formula, symmetry, case, theory, result
CuSn2Sb3, Cc, -, r2SCAN+rVV10, shear modulus G 24 GPa; Young's modulus E 63 GPa
Li4BaPb8, I4/mmm, -, "Meep, on r2SCAN", wire-grid polarizer extinction ratio at 365 nm 25.7 dB; transmission of the wire grid at 365 nm 72 %
Sc6Se5, R3m, -, DFT (r2SCAN), enthalpy of formation -1.61 eV/atom
Ti₂GaN, #194, -, DFT (r2SCAN), enthalpy of formation -1.31 eV/atom
CaTiGe₂O₆, #2, ISPIN = 1, DFT (r2SCAN), enthalpy of formation -2.52 eV/atom
As₁₆S₁₇, #1, "wavelength: 355, thickness: 2000, diameter: 50, bias: 3, gap: HSE06, bands: semilocal", "a photodiode's simulation (drift-diffusion, with HSE06's gap and AMSET on r2SCAN's bands)", QE (λ = 355 nm) 100 %
Ca₂PdCu₂, #71, -, DFT (r2SCAN), shear modulus G 24 GPa; Young's modulus E 65 GPa
Ca₂CoTaO₆, #11, -, r2SCAN+U, bulk modulus K 172 GPa
stannite Cu₂CoSnS₄, -, -, DFT (r2SCAN), magnetization M 0.00 μB per atom
MgHgIn, #189, -, DFT (r2SCAN), volume 22.7 Å^3/atom
MgTeO4, P2/c, -, Boltzmann equation in r2SCAN+rVV10, "proportion of κL due to wave-like phonon tunnelling at 300 K (Boltzmann equation, r2SCAN) 2.05 %; lattice thermal conductivity anisotropy ratio κ_max/κ_min at 300 K (BTE, r2SCAN) 1.62; lattice contribution to the thermal conductivity along the least conducting axis at 300 K, calculated by solving the BTE with the r²SCAN functional 11.48 W/(m·K); mean ratio of phonon line width to phonon frequency at 300 K (DFT-BTE, r2SCAN) 0.97 %; average lattice thermal conductivity at 300 K from the Boltzmann transport equation with r2SCAN 13.96 W/(m·K)"
Ag₂BeGeO₄, #82, -, Boltzmann equation in r2SCAN, "average lattice thermal conductivity at 300 K from the Boltzmann transport equation with r2SCAN 1.71 W/(m·K); lattice contribution to the thermal conductivity along the least conducting axis at 300 K, calculated by solving the BTE with the r²SCAN functional 1.25 W/(m·K); lattice thermal conductivity anisotropy ratio κ_max/κ_min at 300 K (BTE, r2SCAN) 1.55; mean ratio of phonon line width to phonon frequency at 300 K (DFT-BTE, r2SCAN) 4.20 %; proportion of κL due to wave-like phonon tunnelling at 300 K (Boltzmann equation, r2SCAN) 15.95 %"
MgB2, I41/amd, -, r2SCAN+rVV10, spin polarization of the current (negative for minority spin) 0.00 %; rms Fermi velocity 10.16 10⁵ m/s; smallest unscreened plasma frequency for any polarisation direction 3.71 eV; ρλ figure of merit 10.8 10⁻¹⁶ Ω m²; resistivity–mean free path product along the most favorable axis 8.1 10⁻¹⁶ Ω m²; resistivity–mean free path product along the least favorable axis 30.8 10⁻¹⁶ Ω m²
Sn₃Sb₄, #166, -, r2SCAN+rVV10, volume 29.2 Å^3/atom
Mg3In2Se6, C2/m, (10-1) surface, DFT (r2SCAN), surface energy 0.31 J m-2
WS₂, #194, -, "PBEsol, with HSE06's band energies", "acoustic-mode share of the resistance to electron transport, to the nearest 5 percent 25 %; τm (electrons) 96 fs; best-axis electron mobility from a full-matrix-element calculation 390 cm²/(V s); abs(S) at ne = 10¹⁸ cm⁻³ (same model) 470 μV/K; m*_DOS (electrons, HSE06 bands) 1.52 m0; acoustic-phonon contribution to the hole resistivity, to the nearest 5% 70 %"